r²SCAN gives Ir₂CaNaO₆ (001) in Pmmn, orthorhombic an E_vac − E_F of 2.4 eV. r²SCAN gives the (101) surface of TiWAl2 in I4/mmm an E_vac − E_F of 3.9 eV. r²SCAN gives the (110) surface of Mn2FeN3 in I4/mmm an E_vac − E_F of 3.8 eV. PBEsol predicts that SnLa₂Sb₂Se₃ (001) in P4/nmm, tetragonal has an E_vac − E_F of 4.5 eV.